First-principles data

At the HISS level, Ba2Pt3 in P-3m1 shows a bulk modulus B_0 of 34 GPa.
According to PBEsol, antiperovskite Mg3NBi has a bulk modulus B_0 of 78 GPa.
At the PBEsol level, CaAgGe in P63/mmc shows a bulk modulus B_0 of 57 GPa.
According to PET-OMat-S (machine-learned potential), ordered Ta0.5Nb0.5W0.5Mo1.5 in Pm has a bulk modulus B_0 of 237 GPa.
According to HSE06, Sc3CuAl2 in P4/mmm has a bulk modulus B_0 of 83 GPa.
At the MACE-MPA-0 (machine-learned potential) level, Zr3NbSi4 in Pm shows a bulk modulus B_0 of 159 GPa.
At the HISS+SOC level, ordered SrSe0.25Te0.25S0.5 in Cmmm shows a bulk modulus B_0 of 46 GPa.
According to PBEsol, TiCoPtGa in I-4m2 has a bulk modulus B_0 of 211 GPa.
At the HSE06 level, Cs2Na2OAt2 in I4/mmm shows a bulk modulus B_0 of 11 GPa.
According to PET-MAD-S 1.6 (machine-learned potential), ordered AlAs0.5Sb0.5 in Pmn21 has a bulk modulus B_0 of 58 GPa.
According to r²SCAN+rVV10, ordered TeOI3.5Br0.5 in P1 has a bulk modulus B_0 of 11 GPa.
As measured, CuInS2 (chalcopyrite, I-42d) has a bulk modulus of 71.1 GPa. At the PBEsol level, CuAu-ordered CuInS2 shows a bulk modulus B_0 of 76 GPa.
At the PET-OMat-S (machine-learned potential) level, ScZnIn2 in P4/mmm shows a bulk modulus B_0 of 62 GPa.
At the MACE-MPA-0 (machine-learned potential) level, Ir2InPb in P4/mmm shows a bulk modulus B_0 of 149 GPa.
According to EAM (force field), TaW2Mo5 in I4/mmm has a bulk modulus B_0 of 277 GPa.
At the optB88-vdW level, CsLaTe2 in R-3m shows a bulk modulus B_0 of 28 GPa.